Crystal	Space group	Case	Functional	Result
KBi2	I41/amd	Rb substituting for K, under +3.6% of biaxial strain in the (001) plane, 1 in 8	PBEsol	lattice constant a 6.922 Å; lattice constant c 9.115 Å; mean distance from the doped site to its 16 nearest neighbours 4.025 Å; change in volume per atom 0.299 %
CuInSSe	No. 9	(010) slab, 4.1 Å film	PBE	electron affinity 4.04 eV
FeCoNi	No. 44	(010) slab, 8.8 Å film	PBE	work function 4.22 eV
MgZnO2	-	(110) film, about 8 Å thick ({100} on the underlying cubic axes), with Fe for the outermost Zn	PBEsol	mean distance to the nearest neighbour 2.112 Å; height between the outermost atoms 6.487 Å; distance from a replaced site to the nearest atom of the rest of the film 2.118 Å
C11b Zr2Pd	-	(100) slab, 8.3 Å film	PBEsol	density of states within about 0.2 eV of the Fermi level 1.067 states/eV per atom
Ga2InN3	No. 156	Ge incorporated on the In sublattice (Ge_In), 1 in 4	PBEsol	substitution energy -0.32 eV
ordered In0.6Al0.4As0.4Sb0.6	No. 160	(11-20) slab, 4.4 Å film	revPBE+D3(BJ)	ionization energy 4.90 eV
NiFe	No. 12	(100) slab, 16.2 Å film	PBE	density of states within about 0.2 eV of the Fermi level 0.952 states/eV per atom; spin polarisation near the Fermi level -64.31 %; largest spin moment on one atom 2.766 μB
SnMoS4	No. 11	-	PBE+D3(BJ)	mean distance from S to its 3 nearest neighbours 2.499 Å
ordered ZnS0.6Se0.4	No. 8	neutral vacancy on the S sublattice (V_S) (site 1 of 3), 30-atom cell, from the pure elements	PBEsol	defect formation energy 3.67 eV
HfZrTiN3	No. 44	(010) slab, 6.7 Å film	PET-OMAD-S (machine-learned potential)	surface energy 1.37 J/m2
ordered AlP0.6Sb0.4	No. 8	-	r2SCAN	mean distance from Al to its 4 nearest neighbours 2.494 Å